First-principles data

When Rh(111) with adsorbed SiCl2 and no other surface species or termination layer (adsorbed without dissociation, 1.01/nm²) is calculated with r2SCAN+rVV10 (remark: at best metastable, as a reacted form is lower in r2SCAN+rVV10), the net Bader charge on the adsorbate is 0.61 e and the work function change on adsorption is 0.08 eV.

When Cu(111) with adsorbed Si2H6 and no other surface species or termination layer (adsorbed without dissociation, 1.14/nm²) is calculated with r2SCAN+rVV10 (remark: partly dissociated, with a bond stretched by over 18%; at best metastable, as a reacted form is lower in r2SCAN+rVV10; some Bader basins are ill defined), the net Bader charge on the adsorbate is -0.04 e.

We ran r2SCAN+rVV10 on PhSH adsorbed on amorphous Al2O3 with 7.2 OH per nm² (adsorbed without dissociation, 0.90/nm²) (remark: one small patch, and a learned potential made the glass; the surface is metastable, as it has a lower form) and found that its net Bader charge on the adsorbate is 0.05 e and its vacuum level shift on adsorption is -0.41 eV.

When SiH3(NEt2) adsorbed on bare Mo(110) (coverage 0.89 per nm², intact) is calculated with r2SCAN+rVV10 (remark: at best metastable, as a reacted form is lower in r2SCAN+rVV10), the net Bader charge on the adsorbate is -0.68 e and the work function change on adsorption is -0.86 eV.

When CHF3 adsorbed on fluorinated rutile TiO2(110) with 5.2 terminal and 5.2 bridging F per nm² (adsorbed without dissociation, 0.87/nm²) is calculated with r2SCAN+rVV10 (remark: the surface is metastable, as it has a lower form), the net Bader charge on the adsorbate is 0.00 e and the vacuum level shift on adsorption is -0.05 eV.

When SiH2I2 on the bare (010) surface of orthorhombic NiSi (Pnma, b the shortest lattice parameter) (adsorbed without dissociation, 0.89/nm²) is calculated with r2SCAN+rVV10 (remark: partly dissociated, with a bond stretched by over 18%; the thin slab distorts; the surface is metastable, as it has a lower form; at best metastable, as a reacted form is lower in r2SCAN+rVV10), the net Bader charge on the adsorbate is -0.70 e and the work function change on adsorption is -0.27 eV.

We ran r2SCAN+rVV10 on atomic N adsorbed on bare monoclinic ZrO2(-111) (coverage 0.75 per nm²) (remark: a bond of the surface opens) and found that its net Bader charge on the adsorbate is -0.52 e, its vacuum level shift on adsorption is 0.20 eV and its magnitude of the adsorbate's Hirshfeld spin moment is 0.51 μB.

We ran r2SCAN+rVV10 on SiH2 adsorbed on the (0001) face of β-Si3N4 carrying 6.0 × 10¹⁴ cm⁻² NH2 and 6.0 × 10¹⁴ cm⁻² NH (adsorbed without dissociation, 0.67/nm²) and found that its net Bader charge on the adsorbate is -0.01 e and its vacuum level shift on adsorption is 0.92 eV.

When atomic Ti adsorbed on Si-terminated C54-TiSi2(111) precovered with 2.2 Ti(Cp) per nm² (1.82 nm² cell) is calculated with rev-vdW-DF2 (remark: the program warned about an electronic state), the net Bader charge on the adsorbate is 0.92 e, the work function change on adsorption is -0.05 eV and the highest harmonic wavenumber of the adsorbate is 218 cm-1.

When Cr(CO)6 adsorbed on bare Ge(100), with buckled dimers (p(2×2)) (coverage 0.78 per nm², intact) is calculated with r2SCAN+rVV10, the net Bader charge on the adsorbate is -0.09 e and the vacuum level shift on adsorption is -0.08 eV.

When tmm adsorbed on Ru(10-11) (tmm: trimethylenemethane) is calculated with rev-vdW-DF2, the net Bader charge on the adsorbate is -0.52 e, the work function change on adsorption (one adsorbate per 0.93 nm²) is -0.70 eV and the highest harmonic wavenumber of the adsorbate is 3032 cm-1.

When InMe3 adsorbed on bare Ni(111) (coverage 1.20 per nm², intact) is calculated with r2SCAN+rVV10 (remark: at best metastable, as a reacted form is lower in r2SCAN+rVV10), the net Bader charge on the adsorbate is 0.02 e, the work function change on adsorption is -0.85 eV and the magnitude of the adsorbate's Hirshfeld spin moment is 0.01 μB.

When NH2 over fluorinated c-In2O3(111) (bixbyite, 3.4 F_br per nm²) (adsorbed without dissociation, 0.56/nm²) is calculated with r2SCAN+rVV10, the net Bader charge on the adsorbate is 0.03 e, the vacuum level shift on adsorption is -0.37 eV and the magnitude of the adsorbate's Hirshfeld spin moment is 0.87 μB.

When SiBr adsorbed on Si-terminated tetragonal WSi2(112) is calculated with rev-vdW-DF2, the net Bader charge on the adsorbate is -0.09 e, the work function change on adsorption (one adsorbate per 1.24 nm²) is 0.07 eV and the highest harmonic wavenumber of the adsorbate is 481 cm-1.

When adsorbed SiH3SiH on Sc–Si-terminated ScSi(010) (lattice constants ordered c < a < b) is calculated with rev-vdW-DF2, the net Bader charge on the adsorbate is -1.34 e, the work function change on adsorption (one adsorbate per 1.16 nm²) is 0.85 eV and the highest harmonic wavenumber of the adsorbate is 2124 cm-1.

We ran r2SCAN+rVV10 on F adatom on H-terminated Si(110) (one H per top-layer Si atom) (surface coverage 0.80 /nm²) (remark: a bond of the surface opens) and found that its net Bader charge on the adsorbate is -0.88 e, its vacuum level shift on adsorption is 0.32 eV and its magnitude of the adsorbate's Hirshfeld spin moment is 0.01 μB.